Relaxed structures from a DFT study of interstitial O near the interface of amorphous HfO2 on amorphous InGa3Zn2O8

They can include metastable forms and reference structures, such as a clean host or a free molecule. Learned potentials proposed many of the starting structures, and made any amorphous part.

A periodic cell (Ga30Hf40In10O161Zn20, charge +1, net moment 1 μB), relaxed in HSE06:
261
Lattice="11 0 0 0 11 0 0 0 25.96" pbc="T T T"
O 6.313 8.379 0.007
Ga 0.87 4.851 0.194
O 0.633 1.327 0.376
Ga 1.813 9.342 0.56
O 4.509 5.748 0.722
O 4.283 10.987 0.651
O 0.594 7.992 0.786
O 10.27 5.832 0.944
O 3.462 8.465 0.906
Zn 4.751 1.889 1.003
In 9.732 2.442 1.104
O 7.699 9.96 1.327
Zn 7.278 0.855 1.721
O 1.829 5.492 1.684
O 7.182 5.865 1.718
Zn 7.08 7.968 1.801
In 9.765 9.824 1.855
O 1.003 10.344 1.931
Ga 1.385 1.283 2.135
O 6.212 2.618 2.144
Zn 5.71 4.579 2.106
Ga 4.492 9.778 2.093
O 3.136 2.018 2.184
Ga 0.504 6.759 2.269
O 9.046 7.785 2.346
O 0.569 3.013 2.392
O 9.328 0.869 2.477
O 8.88 3.722 2.549
Ga 8.891 5.605 2.549
In 3.455 6.767 2.455
Zn 2.617 3.834 2.705
O 5.207 8.078 2.861
O 5.755 0.053 2.983
O 1.702 7.852 3.143
O 4.22 4.914 3.368
O 10.588 5.777 3.549
O 3.316 10.171 3.454
Zn 7.545 2.868 3.637
Zn 4.025 1.006 3.713
Ga 1.488 9.659 3.724
Ga 0.156 4.055 3.892
O 10.27 9.651 3.99
O 1.154 0.748 4.066
O 8.18 6.054 4.308
In 10.071 0.798 4.509
In 9.034 7.962 4.498
Ga 6.731 10.656 4.468
O 1.889 4.256 4.564
Ga 5.431 7.885 4.709
O 7.082 8.891 4.668
O 8.007 0.973 4.94
O 3.449 6.895 4.874
O 10.226 2.959 5.037
O 6.582 3.58 5.092
Ga 3.445 5.055 5.158
O 3.671 1.95 5.289
Ga 7.199 5.2 5.563
O 1.588 9.314 5.574
O 5.886 6.453 5.718
O 5.856 0.243 5.97
In 1.88 1.259 6.016
Ga 2.731 8.031 6.103
Zn 5.05 2.909 6.176
O 4.543 8.7 6.315
O 9.697 7.915 6.459
O 10.783 0.337 6.553
Zn 10.993 9.331 6.679
Ga 7.441 1.109 6.764
Ga 10.415 3.399 6.806
O 4.062 4.542 6.83
Ga 4.704 10.386 7.082
O 1.023 2.645 7.312
O 7.904 5.192 7.293
O 10.495 5.153 7.268
O 2.997 0.014 7.387
Zn 5.61 7.239 7.413
O 6.309 2.323 7.573
O 9.069 2.331 7.597
Ga 9.086 6.618 7.611
O 1.998 7.458 7.684
O 8.29 10.775 7.802
Ga 9.91 0.642 8.211
Zn 0.881 5.912 8.236
O 7.359 7.652 8.237
O 5.751 10.39 8.574
In 7.654 3.613 8.706
O 0.365 9.863 8.666
Ga 4.179 4.679 8.768
Ga 7.411 9.424 8.846
O 4.503 6.668 8.893
Ga 2.173 10.373 8.911
Zn 1.743 2.664 9.021
Zn 5.495 1.463 9.147
O 3.744 2.878 9.118
O 10.141 6.911 9.204
Ga 2.796 7.407 9.417
O 5.973 4.642 9.57
O 2.305 5.492 9.551
O 3.414 9.188 9.579
O 1.962 0.811 9.999
Ga 10.679 8.72 9.998
O 9.905 1.017 10.052
O 7.154 2.05 10.1
O 8.906 9.353 10.131
In 6.311 6.651 10.164
O 8.763 4.188 10.514
O 6.381 8.843 10.479
O 1.286 7.865 10.576
O 1.007 3.198 10.71
Ga 9.496 5.892 10.677
Ga 4.816 9.867 10.687
O 4.833 0.682 10.756
Ga 8.296 0.932 10.992
In 3.398 2.063 11.145
Zn 0.496 0.51 11.17
O 8.111 6.9 11.199
Ga 1.774 4.841 11.348
Zn 7.134 3.406 11.641
O 3.475 4.104 11.578
O 10.927 5.377 11.676
Ga 7.903 8.831 11.681
O 0.08 9.654 11.839
O 5.172 6.616 11.893
In 10.252 3.147 11.992
O 7.639 10.714 12.187
O 4.444 9.345 12.396
O 8.381 2.087 12.503
Ga 4.724 5.012 12.508
Ga 1.104 8.086 12.473
O 2.066 6.399 12.79
O 2.913 1.107 12.91
O 0.076 1.34 12.898
O 5.846 3.658 13.005
Zn 5.667 8.041 13.181
O 1.32 3.831 13.267
O 10.558 7.462 13.405
O 7.556 8.349 13.394
Zn 10.362 10.403 13.457
Zn 3.395 10.31 13.57
O 9.762 4.153 13.803
Hf 0.221 5.576 13.823
Hf 7.422 0.799 14.059
Hf 1.673 2.108 14.053
O 2.089 8.667 14.053
O 7.312 5.736 14.217
O 4.237 5.284 14.303
Zn 8.851 7.412 14.482
Hf 3.13 6.937 14.65
O 8.882 10.668 14.707
O 5.697 1.762 14.887
O 4.901 7.884 14.971
Hf 5.1 3.651 15.113
O 7.21 4.806 15.133
O 0.35 10.586 15.129
O 8.54 2.092 15.305
O 1.624 5.707 15.317
O 6.208 10.415 15.268
O 3.155 2.899 15.437
O 3.092 10.801 15.427
O 10.057 5.91 15.589
O 0.598 2.036 15.774
Hf 9.235 3.987 15.784
Hf 9.963 0.785 16.078
Hf 1.574 9.433 16.136
O 7.991 7.738 16.232
Hf 4.783 0.481 16.298
Hf 6.202 8.677 16.38
O 2.656 7.642 16.587
O 10.962 8.107 16.778
O 5.507 3.993 17.047
O 10.972 4.057 17.004
Hf 0.65 6.207 17.028
Hf 1.882 2.978 17.168
O 8.369 4.385 17.537
O 4.778 9.731 17.499
O 5.454 7.17 17.627
O 9.947 10.4 17.556
O 6.065 1.161 17.716
O 3.543 1.818 17.833
O 9.585 1.904 17.842
Hf 9.098 8.48 17.819
O 2.158 10.076 17.893
O 2.154 4.823 17.994
Hf 6.795 5.633 17.986
O 7.368 9.582 18.011
Hf 3.632 8.084 18.42
O 1.087 1.746 18.585
Hf 5.297 2.786 18.818
O 8.18 6.855 18.795
Hf 10.063 3.683 18.89
O 10.73 5.764 18.863
O 1.659 7.543 19.027
Hf 10.171 0.501 19.234
Hf 2.706 0.48 19.322
Hf 6.573 0.002 19.354
O 6.058 4.728 19.515
O 10.11 8.392 19.597
O 3.807 6.414 19.66
O 6.961 2.111 19.855
Hf 1.781 5.646 19.905
O 4.679 0.928 19.979
O 3.449 9.428 20.026
O 8.779 4.519 20.154
O 0.819 10.749 20.16
O 8.48 10.832 20.162
O 0.708 3.918 20.281
O 4.198 3.41 20.435
O 9.897 2.124 20.46
Hf 9.456 6.468 20.463
Hf 0.9 8.755 20.56
O 6.235 9.79 21.004
O 2.373 1.607 21.123
Hf 4.7 5.306 21.216
Hf 7.62 3.297 21.349
O 0.401 6.762 21.284
O 8.119 7.684 21.382
Hf 0.584 2.333 21.549
O 2.637 5.563 21.741
Hf 4.417 9.05 21.86
Hf 8.189 9.624 21.865
Hf 4.213 2.008 22.022
O 6.603 4.903 22.021
O 5.315 7.181 21.994
O 10.34 9.475 21.973
O 2.319 8.418 22.089
O 9.1 5.601 22.406
O 6.226 2.155 22.52
O 4.228 10.962 22.517
O 4.221 3.968 22.912
O 8.69 2.813 22.983
Hf 7.243 6.665 22.951
O 0.471 3.492 23.14
Hf 1.651 6.76 23.081
O 0.452 0.949 23.229
O 7.259 8.695 23.522
O 8.736 10.741 23.533
Hf 10.735 10.158 23.797
Hf 9.635 4.398 23.922
O 3.166 1.702 24.023
O 0.355 8.193 23.968
O 4.291 8.92 24.008
Hf 7.092 2.198 24.433
O 3.13 6.365 24.389
O 0.327 5.785 24.508
O 5.812 5.971 24.476
Hf 3.929 10.853 24.557
O 6.08 0.296 24.68
Hf 1.27 2.194 24.676
O 8.543 6.477 24.68
Hf 4.146 4.492 24.804
O 1.909 10.274 24.951
O 8.028 3.904 25.111
Hf 7.521 9.965 25.169
O 5.408 2.999 25.409
Hf 10.214 7.352 25.403
Hf 4.652 7.464 25.368
O 10.68 3.492 25.543
O 2.335 3.829 25.474
O 9.637 9.395 25.543
Zn 7.219 5.488 25.82
O 8.204 1.265 25.894

A periodic cell (Ga30Hf40In10O161Zn20), relaxed in HSE06:
261
Lattice="11 0 0 0 11 0 0 0 25.96" pbc="T T T"
Ga 0.85 4.905 0.177
O 0.621 1.362 0.383
Ga 1.804 9.359 0.565
O 4.282 0.011 0.651
O 4.498 5.791 0.676
O 0.656 7.949 0.736
O 10.228 5.853 0.946
O 3.468 8.5 0.909
Zn 4.718 1.914 1.017
In 9.706 2.504 1.135
O 7.662 10.022 1.329
Zn 7.259 0.911 1.735
O 1.8 5.537 1.66
O 7.173 5.904 1.672
Zn 7.075 8.007 1.81
In 9.735 9.902 1.87
O 0.953 10.354 1.912
O 6.186 2.629 2.139
Zn 5.745 4.595 2.086
Ga 4.495 9.811 2.113
Ga 1.333 1.309 2.155
O 3.088 2.04 2.176
Ga 0.451 6.772 2.277
O 9.079 7.867 2.289
O 0.494 3.032 2.429
In 3.434 6.833 2.416
O 9.312 0.917 2.487
Ga 8.849 5.592 2.538
O 8.784 3.723 2.594
Zn 2.546 3.87 2.607
O 5.237 8.117 2.857
O 5.708 0.091 3.001
O 1.633 7.877 3.147
O 4.209 4.939 3.238
O 3.264 10.204 3.422
O 10.514 5.781 3.551
Zn 3.965 1.034 3.737
Zn 7.444 2.859 3.714
Ga 1.435 9.691 3.719
Ga 0.121 4.075 3.979
O 10.238 9.716 4.012
O 1.112 0.76 4.063
O 8.044 6.171 4.196
O 1.883 4.362 4.434
In 9.025 8.003 4.457
Ga 6.685 10.665 4.474
In 10.022 0.875 4.552
O 3.533 6.975 4.723
Ga 5.465 7.855 4.737
O 7.081 8.909 4.663
O 7.925 1.03 4.891
Ga 3.478 5.11 4.971
O 10.261 2.966 5.148
O 6.426 3.723 5.058
O 3.605 1.975 5.312
Ga 7.235 5.267 5.548
O 1.604 9.328 5.558
O 5.868 6.444 5.83
O 5.826 0.213 5.99
In 1.821 1.254 6.035
Ga 2.766 8.042 6.017
Zn 4.896 3.043 6.244
O 4.541 8.685 6.319
O 9.765 7.875 6.376
O 10.781 0.303 6.568
Zn 10.994 9.321 6.634
O 3.672 4.646 6.726
Ga 7.388 1.137 6.76
O 0.047 5.16 6.881
Ga 10.338 3.445 7.01
O 8.319 5.111 7.035
Ga 4.669 10.364 7.093
O 2.962 0.007 7.383
O 8.975 2.17 7.419
O 1.004 2.635 7.377
Zn 1.882 5.223 7.439
Ga 9.709 6.345 7.364
O 6.23 2.387 7.478
Zn 5.416 7.129 7.547
O 2.141 7.259 7.538
O 8.222 10.694 7.756
Ga 9.814 0.608 8.182
O 7.114 7.644 8.371
In 7.692 3.635 8.61
O 0.375 9.711 8.623
O 5.658 10.35 8.621
Ga 7.346 9.404 8.834
Ga 2.139 10.296 8.875
Zn 1.797 2.538 9.029
Zn 5.486 1.488 9.126
O 3.813 2.841 9.126
O 9.701 4.024 9.139
O 10.061 6.888 9.12
O 4.471 6.633 9.168
Ga 4.244 4.665 9.387
O 6.114 4.732 9.383
Ga 2.692 7.308 9.35
O 2.318 5.372 9.517
O 3.356 9.105 9.546
O 7.211 2 9.803
Ga 10.635 8.53 9.877
O 1.954 0.692 10.013
O 9.948 0.95 10.02
O 8.924 9.246 10.136
In 6.591 6.656 10.177
Ga 9.813 5.448 10.266
O 1.23 7.782 10.57
O 6.475 8.97 10.61
Ga 4.782 9.841 10.595
O 4.841 0.655 10.75
O 1.46 3.067 10.843
Ga 8.369 1.389 10.956
Zn 0.464 0.3 11.131
In 3.401 2.022 11.153
O 8.228 5.697 11.152
O 3.818 4.259 11.355
Ga 1.963 4.87 11.355
O 0.05 5.145 11.629
Ga 7.958 9.373 11.704
O 0.02 9.579 11.937
O 5.6 6.534 11.988
O 8.726 2.739 12.116
In 10.737 3.031 12.105
O 7.787 0.169 12.274
O 4.427 9.269 12.333
Zn 7.734 4.375 12.487
Ga 1.084 8.052 12.457
Ga 4.942 4.995 12.574
O 2.15 6.377 12.742
O 0.322 1.197 12.949
O 3.204 1.167 13.007
Zn 5.796 8.108 13.11
O 6.049 3.682 13.229
O 7.732 8.392 13.174
O 1.639 3.768 13.292
O 10.614 7.301 13.376
Zn 3.47 10.282 13.547
Zn 10.396 10.409 13.543
Hf 0.396 5.498 13.855
O 10.165 3.94 13.988
O 2.103 8.653 14.042
Hf 1.895 2.031 14.172
Hf 7.339 0.825 14.251
O 4.249 5.291 14.275
O 7.88 5.397 14.369
Zn 8.912 7.426 14.401
Hf 3.221 6.999 14.639
O 8.869 10.733 14.783
O 5.021 7.913 14.911
O 5.654 1.8 15.041
Hf 5.159 3.727 15.197
O 0.303 10.533 15.218
O 8.514 2.177 15.299
O 1.748 5.747 15.338
O 6.198 10.454 15.277
O 3.059 10.875 15.374
O 7.037 4.952 15.467
O 3.212 2.939 15.552
O 10.177 5.951 15.601
Hf 9.065 4.199 15.686
O 0.739 1.937 15.852
Hf 9.991 0.872 16.114
O 8.078 7.883 16.125
Hf 1.595 9.438 16.17
Hf 4.707 0.523 16.389
Hf 6.245 8.697 16.406
O 2.775 7.705 16.576
O 0.037 8.111 16.822
O 10.995 4.043 16.99
Hf 0.677 6.173 17.031
Hf 1.882 2.991 17.228
O 5.505 4.003 17.154
O 4.787 9.742 17.49
O 8.452 4.374 17.616
O 5.515 7.183 17.62
O 9.966 10.437 17.573
O 6.075 1.162 17.751
Hf 9.151 8.515 17.79
O 3.557 1.789 17.871
O 9.592 1.889 17.885
O 2.189 10.139 17.895
O 2.175 4.859 18.012
Hf 6.83 5.605 17.974
O 7.385 9.591 18.026
Hf 3.675 8.09 18.439
O 1.099 1.78 18.665
O 8.227 6.873 18.729
Hf 5.322 2.797 18.877
Hf 10.069 3.694 18.858
O 10.764 5.792 18.867
O 1.709 7.583 19.051
Hf 10.197 0.508 19.27
Hf 6.602 0.021 19.381
Hf 2.724 0.495 19.378
O 6.118 4.732 19.552
O 10.13 8.426 19.591
O 3.85 6.418 19.653
O 6.994 2.123 19.878
Hf 1.798 5.673 19.918
O 4.702 0.959 20.023
O 3.499 9.455 20.029
O 8.823 4.544 20.177
O 0.855 10.753 20.185
O 8.496 10.852 20.181
O 0.732 3.959 20.297
Hf 9.47 6.493 20.445
O 9.912 2.143 20.48
O 4.196 3.446 20.451
Hf 0.907 8.769 20.573
O 6.251 9.822 21.028
O 2.384 1.638 21.157
Hf 4.719 5.336 21.235
O 0.405 6.789 21.287
Hf 7.643 3.341 21.355
O 8.125 7.713 21.358
Hf 0.594 2.389 21.556
O 2.655 5.618 21.75
Hf 4.432 9.086 21.875
Hf 8.208 9.649 21.88
O 6.615 4.933 22.045
O 5.329 7.22 21.986
O 10.345 9.514 21.978
Hf 4.219 2.045 22.053
O 2.325 8.455 22.099
O 9.111 5.642 22.402
O 6.232 2.196 22.527
O 4.228 10.998 22.531
O 4.224 4.008 22.923
Hf 7.263 6.701 22.942
O 8.691 2.857 22.997
Hf 1.647 6.8 23.093
O 0.454 0.989 23.24
O 0.467 3.538 23.155
O 7.284 8.725 23.526
O 8.745 10.777 23.542
Hf 10.74 10.198 23.809
Hf 9.629 4.446 23.934
O 3.161 1.737 24.044
O 0.33 8.226 23.963
O 4.295 8.958 24.01
Hf 7.086 2.239 24.444
O 5.814 6.016 24.45
O 3.128 6.41 24.383
O 0.314 5.827 24.511
Hf 3.918 10.886 24.571
O 6.075 0.332 24.675
Hf 1.258 2.232 24.692
O 8.552 6.493 24.665
Hf 4.136 4.535 24.822
O 1.901 10.295 24.954
O 8.027 3.934 25.129
Hf 7.52 10.017 25.18
O 5.398 3.039 25.419
Hf 10.199 7.403 25.422
Hf 4.668 7.501 25.363
O 2.325 3.871 25.481
O 10.668 3.528 25.555
O 9.644 9.44 25.561
Zn 7.206 5.53 25.788
O 8.198 1.297 25.891
O 6.333 8.409 25.953

A periodic cell (Ga30Hf40In10O161Zn20), relaxed in HSE06:
261
Lattice="11 0 0 0 11 0 0 0 25.96" pbc="T T T"
O 6.326 8.371 0.011
Ga 0.888 4.853 0.185
O 0.645 1.331 0.372
Ga 1.832 9.338 0.552
O 4.53 5.75 0.727
O 4.297 10.984 0.65
O 0.609 7.992 0.785
O 10.287 5.833 0.947
O 3.478 8.458 0.906
Zn 4.766 1.888 0.992
In 9.751 2.44 1.101
O 7.715 9.957 1.325
Zn 7.294 0.852 1.706
O 1.847 5.493 1.68
O 7.206 5.858 1.716
Zn 7.104 7.961 1.797
In 9.783 9.827 1.845
O 1.024 10.346 1.92
Ga 1.401 1.284 2.127
O 6.234 2.613 2.134
Zn 5.726 4.575 2.089
Ga 4.514 9.769 2.082
O 3.154 2.015 2.176
Ga 0.522 6.757 2.267
O 9.071 7.785 2.341
O 0.593 3.015 2.395
O 9.352 0.868 2.478
Ga 8.915 5.601 2.544
In 3.475 6.762 2.453
O 8.915 3.717 2.563
Zn 2.628 3.831 2.697
O 5.234 8.071 2.856
O 5.774 0.047 2.971
O 1.717 7.851 3.145
O 4.24 4.899 3.359
O 3.339 10.156 3.445
Zn 7.566 2.856 3.622
O 10.609 5.772 3.552
Zn 4.033 0.991 3.701
Ga 1.502 9.665 3.711
Ga 0.175 4.048 3.903
O 10.299 9.65 3.977
O 1.185 0.743 4.06
O 8.197 6.062 4.298
Ga 6.759 10.649 4.447
In 10.102 0.79 4.513
In 9.075 7.959 4.493
O 1.912 4.256 4.565
Ga 5.477 7.877 4.698
O 7.119 8.886 4.655
O 8.034 0.961 4.933
O 3.472 6.881 4.857
O 10.299 2.925 5.061
O 6.605 3.584 5.066
Ga 3.476 5.041 5.145
O 3.689 1.933 5.278
Ga 7.228 5.197 5.555
O 1.616 9.334 5.561
O 5.901 6.44 5.713
O 5.874 0.23 5.944
In 1.901 1.247 6.029
Zn 5.092 2.877 6.137
Ga 2.762 8.045 6.059
O 4.572 8.693 6.291
O 9.738 7.912 6.452
O 10.816 0.33 6.56
Zn 0.041 9.324 6.704
Ga 7.464 1.068 6.759
Ga 10.505 3.357 6.84
O 4.094 4.502 6.811
Ga 4.727 10.374 7.067
O 10.51 5.142 7.171
O 7.926 5.19 7.282
O 3.032 0.013 7.403
O 1.111 2.619 7.38
Zn 5.622 7.231 7.41
O 6.341 2.303 7.54
O 9.123 2.317 7.602
Ga 9.101 6.618 7.6
O 2.021 7.488 7.639
O 8.331 10.746 7.78
Zn 0.905 5.929 8.072
Ga 9.936 0.628 8.228
O 7.373 7.646 8.215
O 5.796 10.382 8.536
In 7.699 3.59 8.673
Ga 4.217 4.651 8.722
O 0.413 9.85 8.674
Ga 7.439 9.409 8.843
O 4.508 6.645 8.886
Ga 2.216 10.384 8.947
Zn 5.521 1.416 9.119
Zn 1.865 2.516 9.13
O 3.841 2.874 9.241
O 10.172 6.885 9.173
O 2.287 5.466 9.39
Ga 2.8 7.402 9.381
O 6.012 4.635 9.509
O 3.463 9.169 9.559
O 7.201 2.002 10.032
Ga 10.721 8.714 10.014
O 2.056 0.781 10.077
O 9.916 0.947 10.068
O 8.929 9.309 10.115
In 6.334 6.625 10.15
O 0.698 3.234 10.523
O 8.737 4.195 10.516
O 6.395 8.825 10.477
O 1.339 7.847 10.574
Ga 9.51 5.878 10.65
Ga 4.821 9.823 10.723
O 4.946 0.627 10.772
Ga 8.306 0.914 10.999
Ga 1.578 4.783 11.03
Zn 0.549 0.525 11.18
O 8.131 6.889 11.161
In 3.863 2.211 11.405
Zn 7.082 3.418 11.541
O 3.192 4.189 11.582
O 10.984 5.504 11.655
Ga 7.926 8.801 11.676
O 0.106 9.635 11.829
O 5.226 6.556 11.892
In 10.2 3.131 12.054
O 7.732 10.678 12.216
O 4.439 9.306 12.424
O 8.287 2.115 12.496
O 5.452 3.402 12.525
Ga 4.532 5.023 12.455
Ga 1.141 8.105 12.505
O 2.947 1.135 12.915
O 0.01 1.291 12.896
O 2.091 6.484 12.903
Zn 5.679 7.987 13.192
O 1.139 3.715 13.334
O 10.593 7.497 13.438
O 7.572 8.246 13.37
Zn 10.3 10.377 13.443
Zn 3.411 10.318 13.595
O 9.615 4.331 13.681
Hf 0.262 5.572 13.814
Hf 7.416 0.847 14.083
Hf 1.617 2.003 14.09
O 2.106 8.728 14.114
O 4.252 5.283 14.267
Zn 8.946 7.531 14.515
Hf 3.127 6.965 14.685
O 8.841 10.683 14.739
O 5.651 1.805 14.872
O 6.943 4.337 14.881
O 4.92 7.893 14.975
O 0.308 10.58 15.101
Hf 4.955 3.646 15.197
O 8.568 2.13 15.28
O 1.645 5.692 15.334
O 6.176 10.448 15.254
O 3.046 10.876 15.431
O 3.039 2.9 15.453
Hf 8.885 4.197 15.618
O 7.239 5.572 15.584
O 10.063 5.935 15.566
O 0.619 1.942 15.85
Hf 9.936 0.825 16.099
O 8.065 7.934 16.185
Hf 1.526 9.448 16.151
Hf 4.755 0.489 16.312
Hf 6.214 8.709 16.372
O 2.662 7.684 16.601
O 10.967 8.092 16.793
O 10.927 4.038 16.97
Hf 0.598 6.149 17.009
O 5.344 4.005 17.085
Hf 1.819 2.975 17.192
O 4.774 9.759 17.483
O 8.352 4.274 17.585
O 5.472 7.22 17.637
O 10.011 10.397 17.568
O 6.049 1.185 17.721
O 3.514 1.817 17.849
Hf 9.114 8.522 17.827
O 9.537 1.836 17.889
Hf 6.799 5.636 17.888
O 2.164 10.091 17.903
O 2.12 4.839 17.989
O 7.367 9.618 18.035
Hf 3.634 8.105 18.413
O 1.055 1.749 18.646
O 8.201 6.839 18.719
Hf 5.279 2.803 18.83
Hf 9.995 3.662 18.807
O 10.721 5.771 18.861
O 1.669 7.571 19.067
Hf 2.702 0.483 19.334
Hf 10.179 0.488 19.266
Hf 6.574 0.027 19.363
O 6.049 4.733 19.462
O 3.811 6.417 19.637
O 10.103 8.399 19.621
O 6.96 2.116 19.864
Hf 1.77 5.653 19.893
O 4.678 0.944 19.998
O 3.487 9.442 20.029
O 8.785 4.521 20.159
O 0.838 10.738 20.191
O 8.476 10.834 20.184
O 0.699 3.937 20.277
O 4.18 3.42 20.439
Hf 9.453 6.457 20.439
O 9.874 2.125 20.477
Hf 0.894 8.748 20.574
O 6.24 9.8 21.014
O 2.375 1.614 21.143
Hf 4.715 5.316 21.167
Hf 7.649 3.291 21.34
O 0.39 6.756 21.297
O 8.103 7.672 21.359
Hf 0.584 2.371 21.516
O 2.65 5.576 21.727
Hf 4.429 9.053 21.852
Hf 8.188 9.613 21.861
Hf 4.219 2.012 22.018
O 6.61 4.9 21.992
O 5.321 7.181 21.988
O 10.329 9.472 21.985
O 2.329 8.419 22.093
O 9.099 5.601 22.41
O 6.235 2.157 22.528
O 4.236 10.964 22.523
O 4.23 3.971 22.904
Hf 7.248 6.652 22.934
O 8.697 2.813 22.997
O 0.472 3.499 23.139
Hf 1.664 6.758 23.068
O 0.449 0.954 23.233
O 7.27 8.681 23.523
O 8.73 10.739 23.536
Hf 10.733 10.167 23.794
Hf 9.644 4.402 23.92
O 3.176 1.706 24.031
O 0.368 8.2 23.97
O 4.306 8.921 24.012
Hf 7.108 2.198 24.428
O 3.14 6.362 24.391
O 0.34 5.789 24.508
O 5.823 5.965 24.47
Hf 3.939 10.854 24.553
O 6.095 0.294 24.689
Hf 1.276 2.195 24.661
O 8.557 6.481 24.68
Hf 4.156 4.487 24.785
O 1.927 10.275 24.95
O 8.038 3.906 25.116
Hf 7.529 9.955 25.163
O 5.42 3.002 25.407
Hf 10.229 7.354 25.397
Hf 4.664 7.458 25.359
O 10.692 3.498 25.544
O 2.346 3.832 25.468
O 9.648 9.397 25.545
Zn 7.231 5.495 25.813
O 8.225 1.269 25.897
